Ta2WMo8 (space group C2/m) / EAM (force field) / shear modulus (Hill average) 114.2 GPa / Young's modulus (Hill average) 299.0 GPa / Poisson's ratio (Hill average) 0.310 / longitudinal speed of sound in a polycrystal 5.782 km/s / transverse speed of sound in a polycrystal 3.037 km/s / elastic Debye temperature 401.1 K